DFT results

Si, substitutional Zn adjacent to substitutional Ga, charge 0, spin 1/2, about Cs symmetry, nucleus: Si with 3 Si at 2.32 to 2.36 Å and 1 Zn at 2.39 Å, with the most spin, mean of 2 alike; r2SCAN on HSE06 geometries (remark: probably depends on the cell's size; the isotropic part lacks core polarization); ²⁹Si Fermi contact term: -37.3 MHz; anisotropic part b of the silicon-29 hyperfine interaction (where A∥ = a + 2b): -14.6 MHz